formula, symmetry, system, method, remark, result
Ti3Mo5, P4/mmm, -1.2% biaxial strain in the (110) plane, DFT-LDA, -, average DOS within approximately ±0.2 eV of the Fermi level 1.054 states/eV per atom
Nb7Mo, "P4/mmm, tetragonal", +0.75% equibiaxial strain in (110), r²SCAN, -, length of lattice vector a 3.269 Å; lattice parameter c 13.27 Å; ρ_calc 8.738 g/cm^3; mean NN distance 2.811 Å; shortest center-to-vertex distance in the Nb coordination polyhedron 2.782 Å; d_max from Nb to its first coordination shell 3.375 Å
Ni5Au3, "Cmmm, orthorhombic", -, EAM (force field), without LO-TO splitting, highest-frequency Γ mode without LO–TO splitting 224 cm^-1
LaYCu2Si2, "P-3m1, trigonal", -, r²SCAN, -, E_form -0.7 eV per atom
Li2SiTeO6, "R3, rhombohedral", -, MS2, -, E_form -2.0 eV per atom
MnNi5Fe2, "I4/mmm, tetragonal", -3% equibiaxial strain in (001), TM, -, total magnetic moment per atom 1.4 Bohr magnetons per atom
AgI3, "R-3m, rhombohedral", under an applied pressure of 4.5 GPa, HSE, -, theoretical minimum direct band gap 0.546 eV
MoBO4, "I-4, tetragonal", -, GGA-PBEsol, -, E_form -2.0 eV per atom